First-principles data

HfFe5 [F-43m] / r²SCAN / net magnetic moment 1.95 μB/atom
ZrPd2NiSi4 [Pm] / HSE06 / calculated band gap 0.00 eV
Hf<sub>3</sub>RuCo<sub>2</sub> [P-3m1] / PET-OMat-S (machine-learned potential) / formation energy -0.51 eV/atom
RuCo<sub>6</sub> [C2/m] / GGA-PBEsol (remark: doubtful) / net magnetic moment 1.29 μB/atom
CO2 [Pa-3] / v2-sregTM (remark: doubtful) / hole mass (harmonic mean over directions) 5.302 m_e
C<sub>2</sub>H<sub>12</sub>Ga<sub>2</sub>N<sub>2</sub> [P2<sub>1</sub>/c] / rVV10 / volume 9.5 Å³/atom
Cr<sub>3</sub>NiN [P-4m2] / r²SCAN / elastic Debye temperature 518.3 K
VCo2Si3 [R3m], +1% uniaxial strain along [0001] / GGA-PBEsol / volume 12.8 Å³/atom
PX-phase PbTiO<sub>3</sub>, -2.4% uniaxial deformation along [001] / r²SCAN / energy relative to the unstrained cell 4.487 meV/atom / uniaxial stress, positive in tension -3.956 GPa
Mo3Mg [Pm-3n], on the lattice of Mo3Zn / HISS / density of states within about 0.2 eV of the Fermi level 0.623 states/eV per atom / elastic constant C11 482.4 GPa / elastic constant C12 156.6 GPa / Poisson's ratio (Hill average) 0.370 / longitudinal speed of sound in a polycrystal 6.438 km/s / transverse speed of sound in a polycrystal 2.922 km/s
SrCaMg<sub>4</sub>Al<sub>4</sub>N<sub>8</sub> [P1] / GGA-PBEsol / volume 12.1 Å³/atom
Cs<sub>2</sub>LiTiCl<sub>6</sub> [P-3m1] / HSE06 / density 3.062 g/cm³ / mean distance to the nearest neighbour 2.696 Å / lattice constant a 7.390 Å / lattice constant c 6.115 Å / mean distance from the Cs site to its 9 nearest neighbours 3.712 Å